First-principles data

crystal, space group, method, result
Pd9Au2In, P4/mmm, r²SCAN, mean Bader charge (Pd) -0.06 e; mean Bader charge (Au) -0.16 e; mean Bader charge (In) 0.88 e
Zr₈C₅, "R-3m, No. 166", r²SCAN, plasma frequency 2.07 eV; rms Fermi velocity 3.03 ×10⁵ m/s; resistivity times mean free path 38.4 ×10⁻¹⁶ Ω m²; lowest plasma frequency 2.00 eV; highest plasma frequency 2.10 eV; resistivity times mean free path along best axis 37.5 ×10⁻¹⁶ Ω m²